Compound & Symmetry & System & Functional & r2SCAN-BTE phonon thermal conductivity at 100 K, maximised over all directions [W/m-K] & Isotopically pure average lattice thermal conductivity at 100 K (r2SCAN, BTE) [W/m-K] & τ_4ph⁻¹/τ_tot⁻¹ for heat-carrying modes (r2SCAN-BTE, T = 100 K) [%] & Phonon mean free path at 50% cumulative lattice thermal conductivity at 100 K (BTE, r2SCAN) [nm] & κph,a (100 K, r2SCAN BTE) [W/m-K] & κ_lat,b (100 K, BTE, r2SCAN) [W/m-K] \\
\hline
tetragonal BeMgTe₂ & I-42d & temperature: 100 & r2SCAN+rVV10 & 56.44 & 78.80 & 2.2 & 676.5 & 56.44 & 56.44 \\